Calculated properties

- GaN (gallium nitride), Ca replacing Ga complexed with Li replacing Ga (Ca$_{\mathrm{Ga}}$–Li$_{\mathrm{Ga}}$), charge -2, Cs symmetry, local vibrational mode: the 4th highest of 5 found about its light atoms, in a phonon gap: r2SCAN (remark: the defect has a further local mode, which wasn't calculated; further local modes may be missing) proportion of the vibrational mode's kinetic energy localised on the lithium of the defect 0.30, proportion of the vibrational mode's kinetic energy carried by an N neighbour 1.99 Å away from the Li of the defect (greater share of 2 such neighbours) 0.22, fractional contribution to the mode's kinetic energy from the smaller contributor of 2 nitrogen atoms 1.99 Å from the defect's lithium 0.14, kinetic energy distribution (KED) fraction for one gallium atom in the vicinity of the defect 0.07, tilt of the defect Li atom's oscillation direction away from the c-axis 89 deg
- initially bare monoclinic ZrO2(-111), after adsorbing 3.0 HF per nm², removal of one surface atom as H2O(g), 1.33 nm² cell: rev-vdW-DF2//r2SCAN+rVV10 (remark: not checked against measurements; a rebuilt layer, which a real surface needn't reach; an upper bound) ΔE$_{rem}$ (minimum over sites found, any ligands supplied by the surface) 1.15 eV
- EtSH adsorbed on aminated monoclinic HfO2(001), with 3.8 bridging NH2 and 3.8 bridging OH per nm², molecularly adsorbed at 0.95 per nm²: r2SCAN+rVV10 (remark: not checked against measurements; the surface is metastable, as it has a lower form) adsorption energy E$_{ads}$ (negative = exothermic) -0.72 eV
- gas-phase reaction GeH3(NEtMe) → GeH3(NHMe) + C2H4: PBE0-D3(BJ) (remark: not checked against measurements) H$_{TS}$ − H$_{reactants}$ at 298 K, single step 261.1 kJ mol⁻¹, single-step entropy of the transition state relative to the reactants at 298 K and 1 bar -3 J/(mol K)
- Cl-covered Si(001)-2×1, reaction Si2H6(g) + Cl* → SiH3* + SiH3Cl(g) (exchange with a surface group; the two bonds swap partners) at a surface Ge atom next to Ge, 2.36 nm² cell: RPBE//r2SCAN+rVV10 (remark: not checked against measurements) activation energy from the adsorbed state 2.90 eV, E$_{TS}$ relative to separated reactants 3.04 eV, activation energy of the reverse reaction starting from the adsorbed products 2.34 eV
- a-Al$_2$O$_3$ with a surface OH coverage of 7.2 per nm², reaction EtI → I* + C2H5* (EtI = iodoethane), 1.11 nm² of surface per supercell: ωB97M-V//r2SCAN+rVV10 (remark: not checked against measurements; one patch of a glass that a learned potential made; other bonds change too; the slab has a lower form) ΔE$_{rxn}$ (separated reactants → adsorbed products, surface annealed) -0.39 eV
- all-(111) fcc Cu/rock-salt TiN/fcc Cu junction with 7 atomic planes of N-terminated TiN, stack listed bottom to top, 13:9:13 surface unit cells, maximum strain 1%, twist between close-packed rows of successive crystals 14° then 14°, leads twinned: r2SCAN (remark: an idealized interface) interface spacing between TiN and the top Cu 1.75 angstrom, shortest interfacial N-Cu distance, TiN to top Cu 1.91 angstrom, shortest interfacial Ti-Cu distance, TiN to top Cu 2.77 angstrom
- bare Mo(110), C atom (in C5H4; bonded to 2 C, and to 2 Mo of the surface) of the adsorbed product of the step C5H5* → C5H4* + H* (earlier: Cp is adsorbed alone), coverage 0.89 per nm²: RPBE ΔSCF on r2SCAN+rVV10 geometries (remark: not checked against measurements; the product may have lower forms) core-level C 1s binding-energy shift (relative to C bonded to H and 2 C in gaseous CpH, 1.35 and 1.46 Å from its heavy neighbours, after adding the adsorbate-free surface's work function) -1.90 eV
- α-cristobalite SiO$_2$(101) surface with 4.9 single silanols/nm², etch step (*O)3SiH + HF(g) → (*O)2SiHF + *OH (HF breaking the Si-O back bond), simulation box with 1.63 nm² in-plane area: r2SCAN+rVV10 (remark: this method missed its lab check on barriers) activation energy from the adsorbed state 1.46 eV, TS energy relative to isolated reactants 0.78 eV, energy barrier for the reverse reaction 0.80 eV
- CdI2-type iridium ditelluride, cell and coordinates from the r²SCAN meta-GGA: PBEsol + Boltzmann transport with a constant mean free path (remark: not checked against measurements; without dispersion, so weakly bound layers or chains may lie too far apart) orbital MR (B ⊥ I, Bλ = 100 T nm, three-axis average) 0.72 %, orbital MR (B ⊥ I, Bλ = 1000 T nm, three-axis average) 25 %, longitudinal orbital magnetoresistance Δρ/ρ at Bℓ = 100 T nm, averaged over three axes 0.61 %, longitudinal orbital magnetoresistance Δρ/ρ at Bℓ = 1000 T nm, averaged over three axes 27 %
- GaAs (gallium arsenide), La replacing Ga (La$_{\mathrm{Ga}}$), charge q = 0, with off-site relaxation of La, n$_{def}$ = 1×10²⁰ cm⁻³: HSE06 (partly with r2SCAN force constants) + T-matrix and Boltzmann transport (remark: the same calculation in r2SCAN missed its lab check; from a small supercell, whose images affect the defect strongly; rough, as an atom is too loosely held to be harmonic) average defect scattering rate of 0.5 THz phonons from mass contrast alone 0.011 ns⁻¹, average defect scattering rate of 1 THz phonons from mass contrast alone 0.25 ns⁻¹, average defect scattering rate of 1.5 THz phonons from mass contrast alone 3.0 ns⁻¹, average defect scattering rate of 2 THz phonons from mass contrast alone 30 ns⁻¹, average defect scattering rate of 3 THz phonons from mass contrast alone 15 ns⁻¹, average defect scattering rate of 4 THz phonons from mass contrast alone 3.5 ns⁻¹
- chlorine-covered rutile TiO$_2$(110) with 2.6 on-top and 2.6 bridge-site Cl atoms per nm², etch step *TiCl2 + *O + HF(g) + H2O(g) → *TiCl2-F + *O-H + H2O(g) (HF splitting its H-F bond over TiCl2 and O, with H2O as the proton's relay), 1.15 nm² cell, site where one titanium atom initially has bonds of 1.83, 1.84, 1.96 and 2.01 Å to oxygen and 2.47 and 2.50 Å to chlorine: r2SCAN+rVV10 (remark: includes the strain of a crowded layer; sensitive to the slab's thickness; the saddle covers only a later part of the step) r(Ti-F) at the TS, bond formed 2.04 angstrom, O-H distance at the transition state (a bond that the reaction forms, shorter of two) 0.98 Å, O-H distance at the transition state (a bond that the reaction forms, longer of two) 1.43 Å, r(F-H) at the TS, bond broken 1.98 angstrom, r(O-H) at the TS, bond broken 1.10 angstrom, lower-bound estimate of the imaginary harmonic frequency at the transition state 154 1/cm
- gas-phase abstraction from RhCl(PF3)2 by atomic hydrogen to form Rh(PF3)2 and HCl: transition-state theory with Eckart tunneling on PBE0-D3(BJ)//ωB97X-D3(BJ) (remark: not checked against measurements; in ωB97M-V at 300 °C it's limited by collisions, so only an upper bound; part of the path wasn't followed, so the barrier may be higher; overstated, as the saddle lies below the reactants) base-10 logarithm of the limiting high-pressure rate constant k$_∞$ in cm³ molecule⁻¹ s⁻¹ at 100 °C -8.7, base-10 logarithm of the limiting high-pressure rate constant k$_∞$ in cm³ molecule⁻¹ s⁻¹ at 200 °C -8.6, base-10 logarithm of the limiting high-pressure rate constant k$_∞$ in cm³ molecule⁻¹ s⁻¹ at 300 °C -8.6, base-10 logarithm of the limiting high-pressure rate constant k$_∞$ in cm³ molecule⁻¹ s⁻¹ at 400 °C -8.5
- Al$_2$O$_3$ on InP(001) (In-term.), mean line of the regular O atoms inside the amorphous Al2O3 in a stack: PBEsol ΔSCF on HSE06 geometries (remark: one small model of the interface) binding energy E$_b$ of oxygen 1s electrons from the top of the InP valence band, anchored to one experimental line 530.43 eV
- amorphous In-Ga-Zn-O (In:Ga:Zn = 1:1:4), Zn atom (bonded to 4 O and 1 H; to 4 O without the defect; 1.89 Å from the defect) at an O vacancy holding one H (charge +1; as H on metal; the missing O was bonded to 2 Ga and 1 Zn; nearest metals Zn at 1.9 Å, Ga at 1.9 Å, Ga at 1.9 Å, Ga at 3.2 Å and Ga at 3.4 Å): LAK on r2SCAN geometries (remark: such values missed their lab check; a learned potential made the glass) ⁶⁷Zn C_Q -15.8 MHz
- surface decomposition of CH$_3$CH$_2$C* to CH$_3$CHC* + H* on the Si termination of Mo$_3$Si(110): rev-vdW-DF2 (remark: not checked against measurements) reaction energy with each species adsorbed separately 0.19 eV
- an N vacancy near the interface of SiO2 on Si3N4, 6.2 Å into the amorphous Si3N4 from interface 2, at a site bonded to 3 Si: HSE06 (remark: one site in one model; a metastable level; this method missed its lab check; includes rebonding) charge transition level above the a-Si$_3$N$_4$ VBM for -2 → -3, at the fixed geometry of the initial charge state 4.26 eV, E$_{relax}$ after vertical transition (-2 → -3) 1.03 eV, charge transition level above the a-Si$_3$N$_4$ VBM for -3 → -2, at the fixed geometry of the initial charge state 2.23 eV, E$_{relax}$ after vertical transition (-3 → -2) 1.00 eV, mass-weighted displacement ΔQ between charge states -2 and -3 2.8 amu^½ Å
- gaseous Sb2⁺, doublet, cation of: diantimony: ωB97X-D3(BJ) partial charge per Sb atom (Hirshfeld) 0.50 e, Hirshfeld spin density on each antimony atom 0.50
- interstitial hydrogen in amorphous indium gallium zinc oxide (In:Ga:Zn = 1:3:6), +1 charge state, OH with O bonded to Zn×2 (2.03/2.11 Å) and In (2.28 Å), d(H···O) = 1.73 Å to the next O: r2SCAN (remark: a learned potential made the glass; this method's wavenumbers just missed their lab check) ν_O-H (harmonic) 3026 1/cm, d(O–H) 1.002 angstrom, net atomic charge of H from Bader analysis 0.62 e
- Cd3In (Pm-3m), r2SCAN structure: LAK + Boltzmann transport with a constant mean free path (remark: the same calculation in r2SCAN missed its lab check; the lattice has imaginary phonons at 295 K in one or more functionals) Hall carrier density at 295 K from the absolute value of the average Hall coefficient 31.8 ×10²² cm⁻³, μ$_H$(295 K) per nm of mean free path 0.233 cm² V⁻¹ s⁻¹
- short-circuited Pd/KNbO$_3$/Pd heterostructure (tetragonal P4mm film, all layers (001)-oriented), 17 cation planes thick, ending in NbO2, fcc Pd strained to fit the film, abrupt single-domain model: RPBE on r2SCAN+rVV10 geometries (remark: the same calculation in HSE06 missed its lab check; sensitive to the k-mesh; carriers spilled into the film in r2SCAN+rVV10, so barriers and fields reflect a pinned band edge, not the interface) Φ$_n$ (P pointing away from the interface) -0.10 eV, electron barrier Φ$_e$ at the interface with positive bound polarization charge -0.44 eV, Φ$_p$ (P pointing away from the interface) 1.74 eV, hole injection barrier at the electrode to which the polarization points 2.08 eV
- amorphous In-Ga oxide (In:Ga = 3:1), O atom (bonded to 2 In and 1 Ga at 1.82 to 2.18 Å), defect-free, quenched sample 3: LAK on r2SCAN geometries (remark: such values missed their lab check; a learned potential made the glass) oxygen-17 quadrupolar coupling C_Q 3.84 MHz
- epsilon-zirconium dihydride (No. 139): RPBE//rev-vdW-DF2 (remark: not checked against measurements) enthalpy of formation at 298 K from solid Zr and H$_2$ gas at 1 bar (harmonic approximation) -0.452 eV atom⁻¹
- amorphous In-Ga-Zn-O (In:Ga:Zn = 2:3:1), O atom (bonded to 2 In and 1 Ga; 2.95 Å from the defect) at an O vacancy (charge 0; the missing O was bonded to 1 In, 1 Ga and 1 Zn; nearest metals Ga at 1.4 Å, Zn at 2.0 Å, In at 2.0 Å, In at 3.3 Å and Zn at 3.4 Å): r2SCAN (remark: not checked against measurements; a learned potential made the glass; with the core hole its sign may differ) ΔE$_B$(O 1s, initial state) with respect to the pristine-film O average -0.16 eV, defect-induced initial-state shift in the O 1s binding energy of the same atom 0.26 eV